Calculations on rhombohedral RuGaH6 (R-3) with DFT-r2SCAN (remark: doubtful: two programs disagree under PBEsol) yield a mean bond length between the H site and its 2 nearest neighbours of 1.724 Å.